With r2SCAN+rVV10, we obtain for monoclinic ZnNa2Te2 (C2/m, monoclinic) a magnetization M of 0.00 μ_B/atom.
Calculations on monoclinic BiNaO2 (C2/c, monoclinic) with r²SCAN yield an εs of 17.8.
With r2SCAN+rVV10, we obtain for trigonal SnKC3Sb (P-3m1, trigonal) a volume per atom of 20.6 Å³ per atom.
With r2SCAN+rVV10, we obtain for NH2F7 (Cmm2) a volume per atom of 10.8 Å³ per atom.